Simulation summary

At the rev-vdW-DF2 level, the band of the rock of CH3 bonded to Si (mixed with the antisymmetric Si-C stretch of CH3 bonded to Si; the 2nd highest in wavenumber of 3 such; 2 modes per cell) at the reacting site before the step O-SiMe3* + Sn(NMe2)4 → O-Sn(NMe2)3* + SiMe3(NMe2) (earlier: SiMe3(NMe2) binds at O-H and loses NMe2 as HNMe2) on α-cristobalite SiO2(101) with 4.9 single silanols per nm² (1.6 nm² cell) (remark: such values missed their lab check in r2SCAN+rVV10) shows a harmonic vibrational frequency (intensity-weighted average) of 748 cm-1.